Calculated properties

Crystal  Space group  Case  Method  Remark  Result
CrVO5  P21/m, monoclinic  -  r2SCAN+U+rVV10  -  formation energy -1.9 eV/atom
K5Pb3AuI12  Pm, monoclinic  -  r2SCAN  -  mean atomic volume 48 A^3/atom
Sc4V6C9  Pm, monoclinic  ISPIN = 1  r2SCAN  -  formation energy -0.6 eV/atom
CsRbSi2Te4  Fmm2  -  r2SCAN  -  formation energy -0.6 eV/atom
Cs6Pb5InBr18  P1, triclinic  (10-1) face  r2SCAN+rVV10  -  specific surface energy 0.3 J/m²
platinum digermanide  Fm-3m, cubic  -  r2SCAN  -  smallest unscreened plasma frequency for any polarisation direction 6.27 eV; maximum plasma frequency over all directions 6.27 eV; intraband plasma frequency for a-axis polarisation 6.27 eV; plasma frequency for light polarized along b 6.27 eV; c-axis plasma frequency 6.27 eV; Fermi velocity (RMS average) 8.62 10⁵ m/s
CeIr3B  Pm-3m  (100) surface  PET-MAD  -  non-dissociative N2 adsorption energy for structures optimised and evaluated with a machine-learning interatomic potential -1.30 eV
KB4CN3  Pmm2, orthorhombic  -  r2SCAN  -  bulk modulus B 95 GPa
Ti14V8SiCH3Se42  P3  -  r2SCAN+rVV10  the magnetic order is undecided  maximum on-site magnetic moment 1.95 μB; spontaneous magnetization 0.10 T; magnitude of the spin polarization at the Fermi level 24 %; min(E_non-FM) − EFM 0.0 meV per magnetic atom
LiSrCaMg2AlN4  C2/m, monoclinic  -  HSE06  -  theoretical minimum direct energy gap 2.73 eV
CdIn2Sn2Se2S6  Imm2, orthorhombic  Ag_{i}  r2SCAN+rVV10  -  volume occupied by a single inserted Ag atom 19.4 Å³; change in total magnetic moment of the cell on adding one Ag atom 0.00 μB
Ca2As7I  P213, cubic  (210) face  r2SCAN  perhaps lowered by a distortion  specific surface energy 0.3 J/m²
Mg2NiRh  Fm-3m, cubic  -  r2SCAN  -  bulk modulus B 115 GPa
Bi2CdS4  C2/m, monoclinic  -  r2SCAN+rVV10  -  bulk modulus B 42 GPa
Tl4Sr3O5  P21/m, monoclinic  -  an optimally tuned hybrid (PBE-based)  -  tuned short-range exact-exchange admixture 19.7 %; ⟨r²⟩ − ⟨r⟩² of the Wannier function used for tuning 3.60 Å²
KB5C  P31  -  r2SCAN+rVV10  -  theoretical minimum direct energy gap 1.48 eV